{"compound": "W2Bi2O9", "space_group": "Pbcn, No. 60", "system": "W-on-Bi antisite defect", "method": "r2SCAN with HSE06 band edges", "remark": "further charges may be stable", "(+3/+2) level relative to the valence band maximum [eV]": 2.66, "(+3/+2) level's depth below the conduction band minimum [eV]": 0.90}
{"compound": "h-boron nitride", "space_group": "P63/mmc, No. 194", "system": "N-on-B antisite defect", "method": "HSE06", "remark": "further charges may be stable; The perfect crystal gains by a distortion that a defect or a carrier set off in another calculation, so it is probably unstable at 0 K, and these numbers are for the undistorted form", "(+2/+1) level relative to the valence band maximum [eV]": 0.16, "(+2/+1) level's depth below the conduction band minimum [eV]": 4.71, "(+1/0) level relative to the valence band maximum [eV]": 1.90, "(+1/0) level's depth below the conduction band minimum [eV]": 2.97}
{"compound": "I-Cu2WS4", "space_group": "I-42m", "system": "Nd on Cu's site, in the growth that favours it most", "method": "r2SCAN+rVV10 with HSE06 band edges", "remark": "further charges may be stable", "defect formation energy of the +2 charge state for EF at the valence band edge [eV]": 1.29, "defect formation energy of the +1 charge state for EF at the valence band edge [eV]": 2.36, "defect formation energy of the 0 charge state for EF at the valence band edge [eV]": 4.28}
{"compound": "ZnBa2F6", "space_group": "I4/mmm, No. 139", "system": "H interstitial, in the growth that favours it most", "method": "r2SCAN with HSE06 band edges", "defect formation energy with EF halfway between the VBM and CBM [eV]": 1.11}
{"compound": "2H-moly disulfide", "space_group": "P63/mmc, No. 194", "system": "Mo vacancy next to a substitutional Cl impurity at the S site", "method": "HSE06", "(0/-1) level relative to the valence band maximum [eV]": 0.36, "(0/-1) level's depth below the conduction band minimum [eV]": 1.08, "(-1/-2) level relative to the valence band maximum [eV]": 0.93, "(-1/-2) level's depth below the conduction band minimum [eV]": 0.51}
{"compound": "Pb2(SO4)F2", "space_group": "C2/c", "system": "(001) surface, ending in Pb over O", "method": "r2SCAN", "shift of the outer Pb atoms toward the vacuum, relative to the slab midplane [Å]": -0.23}
{"compound": "Cd5SeS4(11-20) surface", "space_group": "R3m, No. 160", "system": "terminated by Cd5SeS4 over Cd5SeS4, from the bulk band edges", "method": "r2SCAN+rVV10", "ionization energy [eV]": 6.0}
{"compound": "Ag3SbF12(001) surface", "space_group": "P-1, No. 2", "system": "terminated by half a plane of F over F and F, from the bulk band edges", "method": "HSE06", "EA [eV]": 7.1}
{"compound": "orthorhombic PtSi", "space_group": "Pnma", "system": "dilute P solute", "method": "r2SCAN", "remark": "it replaces Si", "dissolution energy at saturation [eV]": 1.40, "solute relaxation volume [Å³ per solute atom]": 1.0}
{"compound": "Al3YO6", "space_group": "C2/c, No. 15", "system": "Al_Y + Y_Al antisite pair, charge: 0", "method": "r2SCAN", "formation energy of a pair of neighbouring anti-site defects [eV]": 2.37}
{"compound": "BeAg2GeS4", "space_group": "I-4, No. 82", "system": "Be vacancy, in the growth that favours it most", "method": "r2SCAN with HSE06 band edges", "remark": "further charges may be stable", "defect formation energy with EF halfway between the VBM and CBM [eV]": 0.55}
{"compound": "magnesium selenate (MgSeO4)", "space_group": "Cmcm, No. 63", "system": "substitutional Cl impurity at the O site, site 8f at 0 0.24 0.04, in equilibrium with the phases into which the crystal would decompose", "method": "r2SCAN with HSE06 band edges", "defect formation energy with EF halfway between the VBM and CBM [eV]": 3.45}